Simulation summary

[SiO2(C6H5O)(OH)]²⁻(aq) (tetrahedral, singlet, ligand bound by 1 phenolic O; ligand, in any protonation state: phenolate) was studied in B3LYP-D4/C-PCM with no outer waters, where its bond length from Si to the ligand's phenolic O equals 1.740 Å, its Si–O bond length for the oxo ligand equals 1.590 angstrom and its length of the Si–O(H) bond equals 1.709 angstrom.

Within B3LYP-D4/C-PCM with no outer waters, aqueous [Si(C7H4O3)(OH)3]⁻ (trigonal bipyramidal, singlet, ligand bound by 1 carboxyl O and 1 phenolic O; ligand, in any protonation state: salicylate) is found to have a bond length from Si to the ligand's phenolic O of 1.704 Å, a Si–O(carboxyl) bond length of 1.832 angstrom, a shortest Si–O(hydroxide) distance of 1.677 angstrom and a longest Si–OH bond length of 1.737 angstrom.